We ran DFT-LDA on Mn6RuPtC2 (P4/mmm) (remark: doubtful) and found that its density of states within about 0.2 eV of the Fermi energy is 1.045 states/eV per atom, its electron spin polarization in an energy window around EF is -9.31 % and its maximum atom-resolved spin moment is 2.507 Bohr magnetons.
When MgGe2SnTe5 (P3m1) (-0.5% [0001] uniaxial strain) is calculated with DFT-LDA, the density of states within about 0.2 eV of the Fermi energy is 0.595 states/eV per atom.
We ran AM05 on Li3Zn2SbO6 (C2/m) and found that its V/N is 9.8 Å3/atom.
We ran GGA-PBE on a two-dimensional structure of TaMoS2Se2 (+0.5% in-plane biaxial strain) and found that its electron work function is 5.61 eV.
We ran GGA-PBE on PbHfO3 (R3m) (+1% isotropic strain within the (0001) plane) and found that its strain-induced change in total energy is 2.283 meV/atom and its average in-plane stress (σxx + σyy)/2 (tensile > 0) is 2.694 GPa.
When CaGa2Si2 (P4mm) is calculated with DFT-LDA (remark: doubtful: the k-mesh, or the interpolation on it, may be too coarse), the density of states within about 0.2 eV of the Fermi energy is 0.136 states/eV per atom.
We ran GGA-PBE on AgAu2N (P4/mmm) (-0.5% isotropic strain within the (001) plane) and found that its lowest zone-centre optic mode frequency (negative when imaginary) is -37.04 cm⁻¹.
When TiTaC2 (Pmmn) (+1.6% [100] uniaxial strain) is calculated with WC, the density of states within about 0.2 eV of the Fermi energy is 0.305 states/eV per atom.
We ran GGA-PBEsol on 2H-AuAlO2 and found that its V/N is 11.1 Å3/atom.
When collapsed tetragonal CaFe2As2 (I4/mmm) (-0.8% biaxial strain in the (110) plane) is calculated with GGA-PBEsol, the V/N is 15.6 Å3/atom.
We ran PET-OMAD-S (machine-learned potential) on SnAl2 (Immm) (at 4 gigapascals) and found that its V/N is 18.8 Å3/atom.
We ran DFT-LDA on Sc2Ge2Te5 (P-3m1) (-1% isotropic strain within the (11-20) plane) and found that its computed electronic band gap is 0.61 eV.